{"formula": "Mn2Al", "sg": "I4/mmm", "case": "Mg substituting for Mn, 1 in 18", "xc": "r2SCAN", "substitutional energy [eV]": 1.89}